When the aqueous conversion of [ReO2(C6H6O7)(OH)(H2O)] (octahedral, singlet, ligand bound by 1 alcohol O and 1 carboxyl O, protonated at carboxyl O ×2) to [ReO3(C6H7O7)] (trigonal bipyramidal, singlet, ligand bound by 1 alcohol O and 1 carboxyl O, protonated at carboxyl O ×3) (balanced by liquid water; ligand, in any protonation state: citrate) is calculated with ωB97M-V/SMD//B3LYP-D4 with 12 explicit outer waters and a learned potential's vibrations (remark: not checked against measurements; unsure by about 10 kJ/mol; a species may have a lower form), the standard Gibbs free energy change at 25 °C is 15.0 kJ mol⁻¹. We ran r²SCAN-D4/SMD//B3LYP-D4 with no outer waters on the aqueous conversion of [In(C3H4N2)3(H2O)3]³⁺ (octahedral, singlet, ligand bound by 3 ring N, protonated at ring N ×3) to [In(C3H4N2)3(H2O)2]³⁺ (trigonal bipyramidal, singlet, ligand bound by 3 ring N, protonated at ring N ×3) (balanced by liquid water; ligand, in any protonation state: imidazole) (remark: not checked against measurements) and found that its standard Gibbs free energy change at 25 °C is 21.8 kJ mol⁻¹.